Calculated properties

We ran rev-vdW-DF2 on an ordered monolayer of the carboxylic acid C5H10O2 (R-COOH → RCOO* + H*, R = butyl, H* on a surface anion) on pristine (0001) surface of hexagonal La2O3 (Γ = 4.99 molecules nm⁻², 2/cell) (remark: not checked against measurements; includes a rearrangement of the surface) and found that its reaction energy per molecule relative to the uncoated surface and gas-phase molecules (negative = favorable) is -2.04 eV and its grafting energy per unit area from the vapour onto the ungrafted surface (negative = favourable) is -10.2 eV/nm².
We ran r2SCAN+rVV10 on a Ruddlesden-Popper Sr5Ti4O13 supercell (2 f.u.) in which Pb replaces 1 of the Sr atoms (unstressed P1 phase) (remark: not checked against measurements) and found that its Pb effective coordination number is 7.1, its maximum Pb displacement from the ideal position is 0.19 Å, its average Ti bond length is 1.951 Å, its minimum bond length around Ti is 1.873 Å, its Ti effective coordination number is 6 and its maximum Ti displacement from the ideal position is 0.05 Å.
We ran rev-vdW-DF2 on an ordered monolayer of the carboxylic acid C7H5F9O2 (R-COOH → RCOO* + H*, R = 1H,1H,2H,2H-perfluorohexyl, H* on a surface anion) on pristine m-HfO2(-111) (remark: not checked against measurements; a small difference, which magnifies errors) and found that its energy change per molecule added on taking the packing density from 2.29 to 3.44 per nm² (negative if energy is released) is -2.0 eV.
When an O atom (neighbours In at 2.10 Å (which has 5 O), In at 2.17 Å (6 O), In at 2.24 Å (6 O), In at 2.26 Å (6 O)) in amorphous In-Zn-O with In:Zn = 5:1 (defect-free quenched configuration #4) is calculated with HSE06 ΔSCF on r2SCAN geometries (remark: not checked against measurements; a learned potential made the glass), the O 1s core-level shift (CLS) from the mean O binding energy in the pristine film is 0.02 eV.
When Si-O• near SiO2/Si(001) (model 3) (5.3 Å into the amorphous SiO2 from interface 1, total charge 0, reaction: O-H → bare O + H on a nearby anion) is calculated with DFT-HSE06 (remark: one path at one site in one model; not checked against measurements), the forward reaction barrier is 2.91 eV, the reverse reaction barrier is 0.44 eV and the energy of the final state relative to the initial state is 2.47 eV.
We ran r2SCAN on HSE06 geometries on the F_i-In_Ga complex in wurtzite gallium nitride (charge 0, spin 1/2, about C1 symmetry, nucleus: Ga with 4 N at 1.93 to 1.99 Å and 1 F at 2.01 Å, 1.99 Å from the atom with the most spin) (remark: this charge is never the stable one; the isotropic part lacks core polarization; in a test radical the isotropic part was over 25% off the all-electron value) and found that its ⁶⁹Ga isotropic hyperfine coupling is -56.4 MHz and its ⁶⁹Ga anisotropic hyperfine parameter b (A∥ = a + 2b) is -1.82 MHz.
We ran DFT-HSE06 on the Ti_Mg-Na_Mg complex in periclase (magnesium oxide) (most favourable atomic arrangement for each defect charge) (remark: not checked against measurements) and found that its lowest principal value of the elastic dipole tensor for q = +1, EF = E_VBM (positive = expansive) is 4.3 eV, its middle eigenvalue of the elastic dipole tensor, charge state +1, EF at the valence band maximum (positive for lattice expansion) is 6.2 eV and its highest principal component of the elastic dipole tensor, P_max (charge state +1, Fermi level at the valence band maximum, positive for expansion of the host) is 6.5 eV.
We ran HISS on the H_i-V_N complex in beta-silicon nitride (space group #176) (at the N site with 3 Si neighbors (average distance 1.73 Å), spin moment 1 μB in the +1 charge state and 0 μB in the 0 charge state, with the 0 charge state in a metastable structure) (remark: one charge is never the lowest (negative U); this method missed its lab check) and found that its (0/+) defect level above the top of the valence band is 2.33 eV and its (0/+) defect level below the bottom of the conduction band is 4.30 eV.
When Mo on Zn's site in MgZnO2 (space group Pmc21) (an ordered alloy) is calculated with DFT-HSE06, the zero-phonon energy for electron capture at a centre of charge +3 is 2.57 eV, the relaxation energy for electron capture in charge state +3 is 1.07 eV, the average phonon energy ⟨ħω⟩ for electron trapping at a defect of charge +3 is 84 meV, the classical energy barrier to non-radiative electron capture by the defect in charge state +3 is 0.52 eV, the peak photon energy emitted if electron capture by the +3 charge state is radiative is 1.50 eV and the PL band width W(300 K) for electron capture by the +3 state is 0.74 eV.
We ran r2SCAN on r2SCAN+rVV10 geometries on the reaction Si-H + HBr → Si-Br + H2 of one molecule with one Si-H bond in hydrogenated amorphous silicon carbon nitride (SiCN:H) with 21 at.% H (model composition Si46N32C26H28) (scissile bond 1.49 Å, one site picked for a low-lying TS, Si reaction center bound to 1 H and 3 C, departing H bound to 1 Si) (remark: the same calculation in r2SCAN+rVV10 missed its lab check on reaction energies; the glass is a bond-switching model; this glass's gap and easiest reactions may be those of defects) and found that its energy change on reaction (starting from the free gas and the empty glass, by-product lost to the gas phase, negative if energetically favoured) is -0.75 eV.
When a regular O atom near the interface of SiO2 on the polar faces of 4H-SiC (2.5 Å into the amorphous SiO2 from interface 2, the C face, (000-1), of 4H-SiC against SiO2, total charge +1, reaction: H in a bond of the channel → H on the interface's O) is calculated with HISS (remark: one path at one site in one model; the bonds that change differ from those named; may include a change elsewhere in the stack; not checked against measurements), the forward reaction barrier is 1.96 eV, the reverse reaction barrier is 2.04 eV and the energy of the final state relative to the initial state is -0.08 eV.
When the CH3CH(CH3)NCCH3* → CH3CH(CH3)NCCH2* + H* step on a η2-CuAl(001) slab with Al/Cu termination, Miller indices referred to axes b < c < a is calculated with r2SCAN+rVV10//rev-vdW-DF2 (remark: the same calculation in rev-vdW-DF2 missed its lab check), the intrinsic activation energy of the surface step, from the adsorbed reactant is 1.25 eV.
When the gas-phase dissociative ionization e⁻ + MgCp(SiH3) → Mg(SiH3) + Cp⁺ + 2 e⁻ is calculated with r2SCAN-D4//ωB97X-D3(BJ) (remark: not checked against measurements), the thermochemical threshold at 0 K is 11.69 eV.
When a Se vacancy with added 2 F near the interface of amorphous Al2O3 on monolayer WSe2 (1.6 Å from interface 1, on the WSe2 monolayer side) is calculated with HISS (remark: one site in one model; the passivant doesn't stay bonded at the defect; not checked against measurements), the binding energy (positive if bound) relative to 2 free F atoms (Fermi level at the CBM of monolayer WSe2) is 9.72 eV.
When an unsupported 8-cation-layer (011) slab cleaved from ferroelectric o-ZrO2 (Pca21) ([001] polar axis, oxygen replaced with nitrogen on the positive face and with fluorine on the negative, 1 per face per 38 Å² cell) is calculated with one-shot HSE06 on r2SCAN+rVV10 orbitals and geometries (remark: not checked against measurements; the bare film is only metastable), the energy change from the bare film (per pair of charges put on the faces, taking up HF and NH3 and giving off H2O, negative if favorable) is 0.035 eV and the Δ(E_vac − E_VBM) relative to the bare film (bulk VBM, mean of the two faces) is 0.21 eV.
We ran r2SCAN+rVV10 on one H2O molecule in amorphous As2Se3 (at one cell's bottleneck, centred 2.18 Å from the nearest atom of the undisturbed glass, closest contact H to Se 2.22 Å, at the transition state) (remark: a learned potential made the glass; a lower path may be missing) and found that its highest harmonic frequency from the guest-only partial Hessian is 3610 cm^-1, its 2nd highest harmonic frequency from the guest-only partial Hessian is 3400 cm^-1, its 3rd largest harmonic wavenumber of the guest species with the host immobilized is 1560 cm^-1, its 4th largest harmonic wavenumber of the guest species with the host immobilized is 640 cm^-1, its 5th largest harmonic wavenumber of the guest species with the host immobilized is 520 cm^-1 and its 6th largest harmonic wavenumber of the guest species with the host immobilized is 350 cm^-1.
When the Os_Si defect in tungsten disilicide (WSi2) (space group #139) (chemical potentials bounded by the elemental phases or spontaneous vacancy formation, competing compounds not considered) is calculated with DFT-r2SCAN (remark: not checked against measurements; may not be converged with the cell's size), the heat of solution of bulk osmium at the W-rich limit is 3.35 eV and the heat of solution of bulk osmium at the Si-rich limit is 3.82 eV.
When Pd at the coincidence interface of Cu(111) with Ta-terminated rock-salt TaN(111) (substituting on the most open Cu site, one solute atom per 0.72 nm², matched at 13:9 surface cells, rotated by 13.9°, TaN strained by -2.3% and -2.3%) is calculated with DFT-r2SCAN (remark: not checked against measurements; an idealized interface, with no sites tried inside the TaN; the partner has distorted), the energy change on moving the solute from a substitutional site in bulk Cu to the segregation site is -0.03 eV.
We ran DD-PBE0 on r2SCAN geometries on a single interstitial Co atom in a-Hf2Si2O5N2 (EF at midgap) (remark: not checked against measurements; a learned potential made the glass) and found that its equilibrium charge state is 2 e.
We ran DFT-HSE06 on an O vacancy holding one H in amorphous In-Sb oxide (In:Sb = 5:1) (mean over sites, Fermi level at the conduction band minimum, against ½O2 and ½H2) (remark: a learned potential made the glass; not checked against measurements) and found that its defect formation energy, q = +1 is 2.62 eV.
We ran DFT-HSE06 on wurtzite ZnS with Ca on 4.17% of the cation sites (stress-free, one quasi-random Zn46Ca2S48 cell) (remark: not checked against measurements) and found that its static dielectric constant perpendicular to c at fixed strain is 8.11, its ε∥(0) for E ∥ c at fixed strain is 8.67, its high-frequency relative permittivity ε∞ perpendicular to c is 5.01 and its electronic dielectric constant along [0001] is 5.09.
We ran DFT-HSE06 on the Cl-decorated V_N near the interface between SiO2 and GaN(1-100) (d_int = 0.5 Å (in GaN, from interface #1)) (remark: one site in one model; includes a wider rearrangement of the stack; the carrier is trapped on other atoms nearby; its depth differs with its charge; not checked against measurements) and found that its binding energy of Cl relative to a free Cl atom (positive if bound), charge state 0 before and after binding is 2.87 eV.
When Tm-doped tetragonal (P42/nmc) ZrO2 with Tm on 12.5% of cation sites and compensating vacancies on 3.12% of O sites (zero pressure, one Zr28Tm4O62 SQS) is calculated with DFT-PBEsol (remark: the same calculation in r2SCAN+rVV10 missed its lab check), the ΔE relative to the polar Pca2_1 phase is -37.8 meV per formula unit.
When (111)-oriented Mo coated with Mo by thermal ALD (Mo(EtBz)2, then O3, then H2) (doses: 10 Pa for 2 s then 100 Pa for 10 s then 100 Pa for 10 s, with 5 s purges, PhEt: ethylbenzene) is calculated with a mean-field microkinetic model on r2SCAN+rVV10//rev-vdW-DF2 (worse than guessing on published processes) (remark: this model missed its lab check; the precursor already loosens a ligand as it lands; the model has no sink for the precursor's carbon, so any that stays limits growth; saturation is unsure, as dense layers rebuild the surface; no growth of Mo, with solid MoO2 favoured; that may be false, as this functional puts deposition too far uphill; the lack of growth may be false, as a ligand can't leave in the model), the net growth per cycle of molybdenum at a deposition temperature of 200 °C is 0.00 atoms/nm².